MnOs3 in Pmma, orthorhombic by r²SCAN => largest atomic magnetic moment 2.99 Bohr magnetons, magnetization 0.00 T, abs(P(E_F)) 0.0 %, lowest energy among non-FM spin configurations, referenced to FM -248 meV per magnetic atom
LaGdF6 in P-6m2, hexagonal by r²SCAN (remark: the magnetic order is undecided) => largest atomic magnetic moment 6.89 Bohr magnetons, magnetization 0.79 T, lowest energy among non-FM spin configurations, referenced to FM 0.0 meV per magnetic atom
Na2CoGeO4 in P2/c, monoclinic by r2SCAN+U => largest atomic magnetic moment 2.61 Bohr magnetons, magnetization 0.00 T, lowest energy among non-FM spin configurations, referenced to FM -2 meV per magnetic atom; vs experimental value: Na2CoGeO4 (phase not stated): ordered moment = 3 μB (for Co, 1.2 K)
Mn2Rh3As in P-3m1 by r²SCAN => largest atomic magnetic moment 3.93 Bohr magnetons, magnetization 1.39 T, abs(P(E_F)) 99 %, lowest energy among non-FM spin configurations, referenced to FM 21 meV per magnetic atom